Calculated properties

Within r²SCAN, tetragonal AuSn4 [I41/a] (remark: elastically unstable) is found to have a density of 8.55 g/cm³. As measured, AuSn4 (η, PtSn4 type, Aea2) has a density of 9.2 g/cm³.
Within r2SCAN+U, SrCoO3 [P63/mmc] (remark: elastically unstable) is found to have a density of 5.43 g/cm³. Experiment gives SrCoO3 (perovskite, Pm-3m) a density of 5.605 g/cm³ (from unit-cell volume).